{"formula": "a free-standing (10-10) film of 8 cation layers cut from α (corundum, R-3c) Al2O3", "case": "indexed on a 4.8 × 4.8 × 13.0 Å cell, 2×1 cell, bare, doped with 2 Mg for Al and 1 O vacancy per 123 Å² cell, dopants in the second cation layer", "xc": "PBEsol on r²SCAN+rVV10 geometries", "remark": "not checked against measurements; includes a move of the O vacancy to the surface", "solution energy (taking up rock-salt MgO and giving off corundum) [eV per Mg]": 0.281, "vacuum-level step change ΔΔE_vac (doped minus undoped, dopant side minus opposite side) [eV]": 0.10}
{"formula": "a free-standing (001) film of 6 cation layers cut from polar orthorhombic (Pca21) HfO2", "case": "polar axis c, 1×2 cell, with 2 × (OH⁻ added on the positive face and H⁺ added on the negative face), doped with 1 Mg for Hf and 1 O vacancy per 52 Å² cell, dopants in the outermost cation layer at the polarization's positive face", "xc": "LDA on r²SCAN+rVV10 geometries", "remark": "not checked against measurements", "solution energy (taking up rock-salt MgO and giving off monoclinic HfO2) [eV per Mg]": 0.477}